Simulation summary

According to r²SCAN, an AgV2F7(10-1) slab [P-1] has a surface energy per unit area of 0.70 J/m^2. According to r2SCAN+rVV10, a Rb9Sc8O16(0001) slab [P-6m2] has a surface energy per unit area of 0.53 J/m^2.